DFT results

r2SCAN predicts that a Zn atom (bonded to 4 O; 2.32 Å from the defect) at interstitial H (charge +1; as a hydroxyl; nearest metals Zn at 2.3 Å, Ga at 2.4 Å, Ga at 2.9 Å, Zn at 3.0 Å and Ga at 3.1 Å) in non-crystalline Ga-Zn oxide of metal composition Ga:Zn = 2:1 (remark: such values missed their lab check; a learned potential made the glass; includes a lasting rearrangement of the glass) has a quadrupole coupling C_Q of ⁶⁷Zn of 10.4 MHz and a field-gradient asymmetry η of 0.65. LAK on r²SCAN geometries predicts that a Zn atom (bonded to 4 O; 3.86 Å from the defect) at an O vacancy holding one H (charge +1; as H on metal; the missing O was bonded to 1 Ga and 2 Zn; nearest metals Zn at 1.7 Å, Zn at 1.9 Å, Ga at 2.4 Å, Zn at 2.8 Å and Zn at 2.8 Å) in amorphous Ga-Zn oxide (Ga:Zn = 1:5) (remark: such values missed their lab check; a learned potential made the glass) has a quadrupole coupling C_Q of ⁶⁷Zn of 13.6 MHz. HSE06 on r²SCAN geometries gives a Zn atom (bonded to 4 O at 1.93 to 1.99 Å) in amorphous In-Ga-Zn oxide (In:Ga:Zn = 2:1:3) (defect-free, quenched sample 3) (remark: such values missed their lab check; a learned potential made the glass) a quadrupole coupling C_Q of ⁶⁷Zn of 25.4 MHz. LAK on r²SCAN geometries predicts that a Zn atom (bonded to 4 O; 3.52 Å from the defect) at an O vacancy (charge 0; the missing O was bonded to 1 In and 3 Zn; nearest metals In at 2.1 Å, Zn at 2.2 Å, Zn at 2.5 Å, Zn at 2.7 Å and Zn at 3.1 Å) in non-crystalline In-Zn oxide of metal composition In:Zn = 1:5 (remark: such values missed their lab check; a learned potential made the glass; it may ionize in a larger cell) has a quadrupole coupling C_Q of ⁶⁷Zn of 14.0 MHz. r2SCAN predicts that a Zn atom (bonded to 4 O at 1.96 to 2.03 Å) in non-crystalline In-Zn oxide of metal composition In:Zn = 1:2 (quenched structure 5, no defects) (remark: such values missed their lab check; a learned potential made the glass) has a quadrupole coupling C_Q of ⁶⁷Zn of 21.0 MHz and a field-gradient asymmetry η of 0.24. r2SCAN predicts that a Zn atom (bonded to 4 O; 3.20 Å from the defect) at interstitial H (charge +1; as a hydroxyl; nearest metals Ga at 2.4 Å, Zn at 2.5 Å, Zn at 2.5 Å, Zn at 2.7 Å and Zn at 2.7 Å) in non-crystalline Ga-Zn oxide of metal composition Ga:Zn = 1:2 (remark: such values missed their lab check; a learned potential made the glass; includes a lasting rearrangement of the glass; the sign means little, as η is near 1) has a quadrupole coupling C_Q of ⁶⁷Zn of 4.9 MHz and a field-gradient asymmetry η of 1. r2SCAN predicts that a Zn atom (bonded to 5 O; to 4 O without the defect; 2.23 Å from the defect) at interstitial H (charge -1; as a hydroxyl; nearest metals Zn at 2.2 Å, In at 2.4 Å, Zn at 2.4 Å, Zn at 2.7 Å and Zn at 3.0 Å) in a-InGaZnO (In:Ga:Zn = 1:1:2) (remark: such values missed their lab check; a learned potential made the glass; it may ionize in a larger cell; metals trap two of the electrons, and in HSE06 such forms are almost never as stable as charge +1) has a quadrupole coupling C_Q of ⁶⁷Zn of -6.2 MHz and a field-gradient asymmetry η of 0.60. LAK on r²SCAN geometries gives a Zn atom (bonded to 4 O; 3.66 Å from the defect) at an O vacancy holding two H (charge +2; as one H on metal and a hydroxyl; the missing O was bonded to 2 Ga and 1 Zn; nearest metals Ga at 1.5 Å, Zn at 2.4 Å, Ga at 2.5 Å, Zn at 3.1 Å and Zn at 3.3 Å) in amorphous Ga-Zn oxide (Ga:Zn = 1:1) (remark: such values missed their lab check; a learned potential made the glass) a quadrupole coupling C_Q of ⁶⁷Zn of 31.5 MHz. r2SCAN predicts that a Zn atom (bonded to 4 O; 3.12 Å from the defect) at two interstitial H from a split H2 (charge 0; as one H on metal and a hydroxyl; the metals nearest to either H are Zn at 1.6 Å, Zn at 2.3 Å, Zn at 2.4 Å, Zn at 2.4 Å and Zn at 2.6 Å) in non-crystalline In-Zn oxide of metal composition In:Zn = 1:3 (remark: such values missed their lab check; a learned potential made the glass) has a quadrupole coupling C_Q of ⁶⁷Zn of -14.9 MHz and a field-gradient asymmetry η of 0.68. r2SCAN predicts that a Zn atom (bonded to 4 O; 3.73 Å from the defect) at an O vacancy holding one H (charge -1; as H on metal; the missing O was bonded to 1 In, 1 Ga and 2 Zn; nearest metals Ga at 1.9 Å, Zn at 2.1 Å, In at 2.4 Å, Zn at 2.6 Å and In at 3.3 Å) in a-InGaZnO (In:Ga:Zn = 1:1:4) (remark: such values missed their lab check; a learned potential made the glass; it may ionize in a larger cell; metals trap two of the electrons, and in HSE06 such forms are almost never as stable as charge +1) has a quadrupole coupling C_Q of ⁶⁷Zn of 24.5 MHz and a field-gradient asymmetry η of 0.89. HSE06 on r²SCAN geometries gives a Zn atom (bonded to 4 O; 2.03 Å from the defect) at an O vacancy (charge +2; the missing O was bonded to 1 Ga and 3 Zn; nearest metals Zn at 2.0 Å, Zn at 2.1 Å, Zn at 2.1 Å, Ga at 2.5 Å and Zn at 3.2 Å) in a-InGaZnO (In:Ga:Zn = 1:3:6) (remark: such values missed their lab check; a learned potential made the glass) a quadrupole coupling C_Q of ⁶⁷Zn of 20.7 MHz.